First-principles data

Within scalar-relativistic MP2, an isolated system of one neutral argon atom and one neutral scandium atom (lowest electronic state found, classical scattering by the repulsive part of the potential, by centre-of-mass energy) (remark: not checked against measurements) is found to have a σ$_{MT}$(E = 100 eV) of 3.59 Å², a σ$_{MT}$(E = 300 eV) of 2.00 Å², a σ$_{MT}$(E = 1000 eV) of 0.939 Å² and a σ$_{MT}$(E = 3000 eV) of 0.413 Å².

Within DFT (LDA), a 3-layer WS$_2$ nanosheet with mirror-symmetric AbA–BcB–AbA stacking (sites lettered from the bottom, anions in capitals) (remark: not checked against measurements) is found to have an average electrostatic potential at the atoms of layer 2 relative to those of layer 1 (layers numbered from the bottom) of -65.4 mV and an average electrostatic potential at the atoms of layer 3 relative to those of layer 2 (layers numbered from the bottom) of 65.4 mV.

Within CCSD(T)//ωB97X-D3(BJ), the gas-phase dissociative ionization e⁻ + GeMe(OH)3 → Ge(OH)3 + CH3⁺ + 2 e⁻ (remark: not checked against measurements) is found to have an E$_{th}$ (thermochemical, 0 K) of 13.37 eV.

A cobalt interstitial defect (Co$_\text{i}$) in monoclinic hafnium(IV) oxide [P2$_1$/c] (net spin 1 μB at charge +2 and 2 μB at charge +1) was studied in DD-r2SCAN (remark: a lower electronic state was found; the host also self-traps holes; such barriers missed their lab check, and real ones can be far lower), where its classical barrier for hole capture at charge state +1 (configuration-coordinate diagram) equals 0.98 eV and its Marcus barrier for valence-band hole capture by the +1 charge state equals 0.85 eV.

The etch step (*N)2(*NH)Si(NH2) + COF2(g) → (*N)2(*NH)SiF + NH2(COF)(g) (COF2 replacing NH2) on β-Si3N4(0001) with 6.0 NH2 and 6.0 NH per nm² (1.50 nm² cell) was studied in HSE06-D3(BJ)//r2SCAN+rVV10 (remark: r2SCAN+rVV10 missed its lab check on barriers; a barrierless path may exist), where its ΔE‡ relative to the adsorbed state equals 0.67 eV, its relative energy of the transition state, with the separated reactants as zero equals 0.15 eV, its activation energy of the reverse reaction, measured from the adsorbed products equals 2.41 eV and its overall barrier including desorption (largest rise from any state to a later one) equals 0.71 eV.

Within RPBE, elemental rhodium [Fm-3m] (in shear on (111) along [1-10], other stresses relaxed) (remark: the same calculation in r2SCAN missed its lab check) is found to have an ideal shear strength τ$_{max}$ (first peak of true stress vs. strain) of 12.7 GPa.

the reaction SiBrI(g) → SiI(g) + Br(g) was studied in CCSD(T)//ωB97X-D3(BJ) (remark: not checked against measurements), where its BDE(0 K) equals 3.53 eV.

gaseous SiCl3(NMe2) (name: trichloro(dimethylamino)silane) was studied in PBE0-D3(BJ)//ωB97X-D3(BJ) (remark: not checked against measurements), where its ionisation energy (vertical) equals 9.01 eV, its adiabatic ionization potential equals 8.41 eV, its EA (adiabatic) equals 0.30 eV and its anion vertical electron detachment energy (VEDE) equals 2.42 eV.